Simulation summary

1. wurtzite AlN, (Sc_Al–Zr_Al) defect complex, charge 0, spin 1/2, about C1 symmetry, nucleus: N with 3 Al at 1.86 to 1.89 Å and 1 Zr at 2.12 Å, 2.12 Å from the atom with the most spin: PBEsol on HSE06 geometries ¹⁴N Fermi contact hyperfine constant 10.2 MHz, ¹⁴N anisotropic hyperfine constant b (A∥ = a + 2b) 1.71 MHz, quadrupolar coupling constant CQ for nitrogen-14 -0.85 MHz, site spin magnetisation (Voronoi-cell integration) 0.038 electrons
2. corundum (Al2O3), C_Al, spin state with total moment 1 μB for defect charge 0 and 0 μB for defect charge -1: HISS (remark: it has rearranged away from the named sites; such values missed their lab check) vertical PL energy, conduction band electron captured by the defect at q = 0 0.87 eV, vertical photoionisation energy for electron release from charge state -1 6.62 eV, vertical emission energy for recombination of a valence band hole with the defect in charge state -1 2.82 eV, vertical absorption energy for exciting a valence band electron to the defect at charge 0 8.57 eV
3. bixbyite In2O3 (Ia-3), Ti on In's site next to a vacancy of O, on the In site with 6 O neighbours at a mean 2.19 Å, net spin 1 μB at charge +2 and 0 μB at charge +1, in a metastable form at charge +1: HSE06 hybrid DFT (remark: a lower state was found; one charge is never the lowest (negative U); the pair isn't bound at some charges) charge-state transition level (2+/+) referenced to the VBM 2.53 eV, charge-state transition level (2+/+) under the CBM 0.08 eV
4. Ti(NMe2)4 adsorbed on bare θ-TaN(0001), ending in Ta, intact molecule, surface coverage 1.12 nm^-2: r2SCAN+rVV10 (remark: the program warned about an electronic state; the surface is metastable, as it has a lower form; at best metastable, as a reacted form is lower in r2SCAN+rVV10) adsorbate charge state from Bader charge analysis (net charge, electron gain negative) -0.81 e, change in work function on adsorption (ΔΦ) -2.07 eV
5. amorphous SiO2 with 4.1 OH per nm², band of the symmetric C-H stretch of CH3 bonded to O (the lower in wavenumber of 2 such; one mode per cell) at the reacting site after the step O-H* + O-Hf(OMe)3* → (O)2Hf(OMe)2* + MeOH (earlier: Hf(OMe)4 monomer binds at O-H and loses OMe as MeOH), 1.5 nm² cell: DFT (PBEsol) (remark: one small patch, and a learned potential made the glass; the product may have lower forms) average length of the stretching bonds 1.114 angstrom
6. otherwise hydrogen-terminated Ge(110) surface, reaction F* + H* → HF(g) (recombinative desorption) at two bonded surface atoms (Ge-F and Ge-H), 1.36 nm² simulation cell: RPBE//r2SCAN+rVV10 (remark: not checked against measurements) reaction energy to the separated products 1.18 eV, energy change of reaction up to the adsorbed products 1.13 eV, E_des (product) 0.05 eV
7. elementary step SiHF2* → SiHF* + F* at the Si/Ti-terminated (0001) surface of Ti5Si3: RPBE//rev-vdW-DF2 (remark: the program warned about an electronic state; the barrier may be too low, as DFT didn't follow the whole path) reaction barrier measured from the adsorbed reactant 0.40 eV
8. amorphous In-Ga mixed oxide with a molar In-to-Ga ratio of 1:5, Ga atom (with a share of the trapped electrons; neighbours O at 1.88 and 1.92 Å; H at 1.84 Å; nearest metal In at 2.62 Å; 1.84 Å from the defect) at an O vacancy holding one H (charge -1; as H on metal; the missing O was bonded to 3 Ga; nearest metals Ga at 1.9 Å, Ga at 2.1 Å, Ga at 2.2 Å, Ga at 3.2 Å and Ga at 3.3 Å): HSE06 ΔSCF on r2SCAN geometries (remark: not checked against measurements; a learned potential made the glass; metals trap two of the electrons, and in HSE06 such forms are almost never as stable as charge +1; without the cell's charged background, about 0.2 eV higher per unit of positive charge) Ga 2p binding energy relative to the average for gallium in the defect-free film -0.64 eV
9. Si2N2O (Cmc21), Al on Si's site next to P on Si's site, charge -1, spin 1/2, about C1 symmetry, nucleus: Si with 1 O at 1.62 Å and 3 N at 1.71 to 1.73 Å, 2.98 Å from the atom with the most spin: PBEsol on HSE06 geometries (remark: this charge is never the stable one; the isotropic part lacks core polarization) ²⁹Si isotropic hyperfine coupling constant -20.0 MHz, axial spin-dipolar term b of the ²⁹Si A-tensor (A∥ = a_iso + 2b) -1.40 MHz
10. the second intermediate in the aqueous cleavage of the Si-O bond of Si(CH2OH)(OH)2-OSiH3 (a cluster model of a low-k film or a silane's monolayer) by HF, 3 further explicit waters, etchant at 1 mol/L, associative path; at this point: adduct: ωB97M-V/SMD//B3LYP-D4 Wiberg bond order between the central Si and the leaving O 0.35, IAO charge on the central Si atom 1.81 e, intrinsic atomic orbital (IAO) charge of the departing oxygen -0.85 e, WBI of the newly formed Si–F bond 0.50
11. ZnS in the flat-layer P6_3/mmc-type hexagonal structure (planarity imposed), 41.7% of cation sites occupied by Cd, zero stress, one Zn28Cd20S48 special quasirandom structure (SQS): DFT-LDA (remark: the same calculation in HSE06 missed its lab check) calculated band gap (counting any defect levels) 1.22 eV
12. Pd2Si (P-62m), Ru on Si's site, the lowest of the inequivalent sites: r2SCAN meta-GGA (remark: not checked against measurements) defect formation energy of dissolved Ru, chemical potentials fixed by bulk Ru and bulk Si 3.33 eV